First-principles data

## PtNiSi2 [P4mm], +2% uniaxial strain along [100]
DFT-PBEsol results
mean atomic volume: 13.0 Å^3/atom

## Nb2CN [P4/mmm], under +0.75% shear between [110] and [001]
DFT-PBEsol results
remark: doubtful: the differences between the cells may be largely numerical noise or rounding
DOS within ~0.2 eV of EF: 0.431 states/eV per atom

## Ga3PAs2 [P3m1]
DFT-PBEsol results
E_f: -0.34 eV atom⁻¹

## ordered Sn0.5Ge0.5SSe, nanosheet, uniaxial Δa/a0 = +2%, with a the shortest lattice vector
MS2 results
IP: 6.26 eV

## GeWO5 [I4mm], keeping the SnWO5 lattice
DFT (r2SCAN) results
calculated band gap: 1.54 eV

## Fe2Ni5 [Immm]
DFT-PBE results
mean atomic volume: 11.1 Å^3/atom

## silver sulfide [Cmcm], -2.4% biaxial strain parallel to (001)
PW91 results
remark: doubtful: it relaxed to a cell whose proportions differ from the given one's by over 8%
total energy per atom referenced to zero strain: 7.973 meV per atom
mean in-plane stress (negative in compression): -2.479 GPa

## In2GaP3 [P3m1]
MS2 results
remark: doubtful: it includes the strain energy of another functional's geometry
E_f: -0.27 eV atom⁻¹